DFT results

formula & space group & case & functional & remark & result \\
\hline
α-quartz silicon dioxide & - & (Hf_Si + Hf_Si) complex, charge +1, spin 1/2, about C1 symmetry, nucleus: Hf with 6 O at 1.90 to 2.84 Å, part of the defect, 2.14 Å from the atom with the most spin & PBEsol on HSE06 geometries & - & atomic spin population (Voronoi partitioning) -0.016 electrons \\
a single Rh adatom at a close-packed step of Pt(100) & - & - & PBEsol & the same calculation in r2SCAN+rVV10 missed its lab check on barriers; functionals disagree on its spin & migration barrier on the upper terrace, by hopping 1.194 eV; step-edge diffusion barrier (hopping along the step's foot) 0.840 eV; step-down diffusion barrier via the hopping mechanism, relative to the upper-edge site 1.431 eV; ΔE_ES for the hopping mechanism, E_TS(descent) − E_TS(terrace) 0.209 eV; descent saddle-point energy for the exchange mechanism, relative to the upper-edge adsorption site 0.863 eV; ES barrier for descent by exchange, E_saddle(step) − E_saddle(terrace) -0.359 eV \\
GaN (gallium(III) nitride) & - & (Li_i + Fe_Ga) complex, charge +1, spin 5/2, about Cs symmetry, nucleus: Ga with 4 N at 1.94 to 1.95 Å, 3.19 Å from the atom with the most spin, mean of 2 alike, the lower in isotropic coupling's size of 2 such & r2SCAN on HSE06 geometries & - & ⁶⁹Ga nuclear quadrupole coupling eQV_zz/h -4.86 MHz; atomic spin population (Voronoi partitioning) 0.010 electrons \\
Ni_1 on clean TaC(100) & - & - & RPBE & the same calculation in r2SCAN+rVV10 missed its lab check on barriers & minimum activation energy for surface diffusion by hopping 0.305 eV \\
a 2-atom Rh cluster on Ge(100)-(2×1), with one H on each dimer atom & - & lowest form found, including any reaction with the surface & r2SCAN+rVV10 & an atom lies within the surface; the lowest form lies wholly beneath the top layer; it reacts with the surface, and a lower structure may well be missing & min. distance to a surface germanium atom 2.40 Å; net Bader charge of the cluster -0.90 e; adhesion energy from a single-point free-cluster reference at the supported geometry (positive if bound) 8.30 eV \\
Y_Mo–V_Te complex in free-standing monolayer 2H-MoTe2 & - & - & dielectric-dependent range-separated hybrid r2SCAN & - & highest thermodynamically stable charge state 1 e; minimum stable defect charge q_min -2 e \\
NiSi2 & Fm-3m & Pd on Si's site & r2SCAN & not checked against measurements; may not be converged with the cell's size & Pd impurity formation energy, referenced to bulk Pd and bulk Si -1.20 eV \\
InGaZnO4 in the amorphous phase & - & In atom (neighbours O at 2.04, 2.07, 2.12, 2.14 and 2.20 Å; nearest metal Ga at 3.15 Å; 3.76 Å from the defect) at an O vacancy holding one H (charge 0; as H on metal; the missing O was bonded to 1 In, 2 Ga and 1 Zn; nearest metals Ga at 1.8 Å, Zn at 2.1 Å, In at 2.3 Å, Ga at 2.4 Å and In at 3.3 Å) & r2SCAN & a learned potential made the glass; it may ionize in a larger cell; this form is never the stable one in HSE06 & atomic s spin population ρ_s in the PAW sphere 0.004 electrons; p component of the local spin magnetization in the PAW sphere 0.002 electrons; d-projected spin population within the atomic PAW sphere 0.000 electrons \\
the reaction Ti(CH3)Cl3* → Ti(CH3)Cl2* + Cl* on Si/Ti-terminated C54-TiSi2(131) (axes a < b < c) & - & - & r2SCAN+rVV10//rev-vdW-DF2 & the same calculation in rev-vdW-DF2 missed its lab check; the barrier may be too low, as DFT didn't follow the whole path; it probably has a faster way to split & E_TS − E_IS, with the adsorbed reactant as initial state 0.13 eV; transition-state energy referenced to the vapor-phase reactant -3.11 eV \\
Sn at the coincidence interface of Cu(001) with TiN(001) & - & one solute atom per 0.83 nm², matched at 13:9 surface cells, rotated by 33.7°, TiN strained by 1.5% and 1.5% & PBEsol & the same calculation in r2SCAN missed its lab check; an idealized interface, with no sites tried inside the TiN & effect of solute on work of separation, per solute atom, Rice-Wang (positive = cohesion-enhancing, negative = embrittling), TiN-side fracture surface carrying the solute 1.05 eV \\
the reaction N2O* → N2* + O* on Rh(111) precovered with 6.0 Cl per nm² & - & 1.01 nm² cell & harmonic transition-state theory on optB88-vdW//rev-vdW-DF2 & the same calculation in rev-vdW-DF2 missed its lab check on clean surfaces' barriers & log10(k_f/s⁻¹) at 200 °C 8.1; log10(k_f/s⁻¹) at 300 °C 8.7; log10(k_f/s⁻¹) at 400 °C 9.2; log10 k_b (s⁻¹ per site, unit coverages) at 300 °C -9.6; log10(reaction probability per collision from the gas) at 300 °C, site blocking by the layer ignored -1.9 \\
MoSi2 & I4/mmm & Ca on Si's site & PBEsol on r2SCAN geometries & not checked against measurements; may not be converged with the cell's size & Ca impurity formation energy, referenced to bulk Ca and bulk Si 3.64 eV \\
the reaction MoO2F2* → MoOF2* + O* on Mo(110) precovered with 10.7 Si per nm² & - & 1.12 nm² cell & RPBE//rev-vdW-DF2 & the barrier may be too high, as the path starts above the reactants' lowest state; the clean surface was searched harder than the layer & ΔE_TS relative to the clean surface (gas-phase reference for both) 2.31 eV \\
bare Co(0001) slab & - & Cl atom (in AlCl2; bonded to Al, and to 3 Co of the surface) of the adsorbed product of the step AlCl3 → AlCl2* + Cl*, at a coverage of 1.19/nm² & RPBE ΔSCF on r2SCAN+rVV10 geometries & not checked against measurements; the product may have lower forms & Cl 2p3/2 binding energy shift relative to Cl bonded to Al in gas-phase AlCl3 (work function of the adsorbate-free surface added) -2.55 eV \\
amorphous In-Zn oxide (In:Zn = 2:1) & - & O atom (bonded to 3 In and 1 Zn; 3.50 Å from the defect) at interstitial H (charge -1; as H on metal; nearest metals Zn at 1.6 Å, Zn at 2.2 Å, Zn at 2.7 Å, In at 2.8 Å and Zn at 3.0 Å) & r2SCAN & such values missed their lab check; a learned potential made the glass; usually not the lowest form at this charge; includes a lasting rearrangement of the glass; the sign means little, as η is near 1 & ¹⁷O quadrupolar coupling constant C_Q 2.52 MHz; quadrupolar asymmetry parameter η_Q 1 \\
amorphous 2:1:3 indium-gallium-zinc oxide & - & O atom (bonded to 2 Ga and 2 Zn; 3.99 Å from the defect) at an O vacancy holding one H (charge -1; as H on metal; the missing O was bonded to 2 In, 1 Ga and 1 Zn; nearest metals In at 1.8 Å, In at 2.2 Å, Ga at 2.4 Å, Zn at 2.8 Å and Zn at 3.4 Å) & r2SCAN & not checked against measurements; a learned potential made the glass; it may ionize in a larger cell; metals trap two of the electrons, and in HSE06 such forms are almost never as stable as charge +1; includes a lasting rearrangement of the glass; without the cell's charged background, about 0.2 eV higher per unit of positive charge; with the core hole its sign may differ & initial-state O 1s core-level shift (CLS) from the mean O binding energy in the defect-free film 0.38 eV; initial-state contribution to the O 1s binding energy shift, referenced to the same atom with no defect present -0.19 eV \\